{"compound": "cubic CuCo₄AlSe₈", "space_group": "F-43m", "method": "GGA-PBEsol", "atomic volume [Å³ per atom]": 18}
{"compound": "monoclinic ordered Hf₀.₂₅Ti₀.₇₅Si", "space_group": "Pm", "system": "+2.4% (001) biaxial strain", "method": "PET-OMat-S (machine-learned potential)", "atomic volume [Å³ per atom]": 16}
{"compound": "hexagonal NbW₃S₈", "space_group": "P-6m2", "system": "+2% strain applied along the [0001] axis", "method": "GFN1-xTB (tight binding)", "atomic volume [Å³ per atom]": 17}
{"compound": "tetragonal Pt₂AgZn", "space_group": "P4/mmm", "method": "DFT-LDA", "atomic volume [Å³ per atom]": 14}
{"compound": "hexagonal VNbC₂", "space_group": "P-6m2", "method": "GGA-PBEsol", "atomic volume [Å³ per atom]": 10}
{"compound": "Ge2Sb2S5", "space_group": "Cm", "system": "+2% biaxial strain in the (001) plane", "method": "GGA-PBEsol", "atomic volume [Å³ per atom]": 23}
{"compound": "monoclinic ordered Sn₀.₅Ge₀.₅S₀.₅Se₀.₅", "space_group": "Pm", "system": "+3% (001) biaxial strain", "method": "rVV10", "atomic volume [Å³ per atom]": 27}
{"compound": "monoclinic ordered Ga₁.₅Al₀.₅O₃", "space_group": "Cm", "system": "-0.8% (001) biaxial strain", "method": "PET-OMat-S (machine-learned potential)", "atomic volume [Å³ per atom]": 11}